Calculated properties

Within DFT-r2SCAN, Zr2TaNb2Al15 (space group I4/mmm) is found to have a crystallographic density D_x of 4.83 g/cm^3, a decomposition energy (negative if stable) of 33 meV/atom, an atomization energy per atom of 4.75 eV per atom and a total density of states (TDOS) at E_F of 0.24 per eV per atom. Within DFT-r2SCAN, CdZn4Si2O10 (space group C2221) is found to have a crystallographic density D_x of 4.47 g/cm^3, a decomposition energy (negative if stable) of 124 meV/atom and an atomization energy per atom of 4.52 eV per atom.